Simulation summary

Within DFT (PBE), Hf$_2$Ge$_2$TeO [No. 99] is found to have a density ρ of 9.613 g cm⁻³, a ⟨d$_{NN}$⟩ of 2.627 Å, a lattice parameter along the a axis of 3.531 Å, a cell parameter along the c axis of 8.949 Å and an average distance from the Hf site to the atoms in its nearest-neighbour shell of 2.744 Å. Within DFT (PBEsol), Sr2SnPbO6 [I4/m] is found to have a density ρ of 7.084 g cm⁻³, a ⟨d$_{NN}$⟩ of 2.175 Å, a lattice parameter along the a axis of 5.753 Å, a cell parameter along the c axis of 8.458 Å and a shortest interatomic distance involving Pb of 2.156 Å.